Task: estimate the PBEsol result for AlGaIr₄Be₂ (R3̄m, no. 166).
Answer: formation energy -0.6 eV/atom

Task: estimate the PET-OMat-S (machine-learned potential) result for NbAl₃C₄ (Cmmm, no. 65).
Answer: formation energy 0.2 eV/atom

Task: estimate the PBE+U result for V₂NaRb₃O₇ (C222₁, no. 20).
Answer: formation energy -2.4 eV/atom

Task: estimate the PBEsol result for HfZr2TiO8 (P-42m).
Answer: formation energy -3.4 eV/atom

Task: estimate the r²SCAN result for Co₆TiGe₄Si₂ (P6̄m2, no. 187).
Answer: formation energy -0.3 eV/atom

Task: estimate the SevenNet-0 (machine-learned potential) result for PbLi₂O₂ (C2/c, no. 15).
Answer: formation energy -1.4 eV/atom

Task: estimate the PBE result for Ge₂Sc₂S₂Te₃ (Cm, no. 8).
Answer: formation energy -0.8 eV/atom

Q: What does LDA give for TiMg₂SiO₆ (R3, no. 146)?
A: The formation energy is -3.1 eV/atom.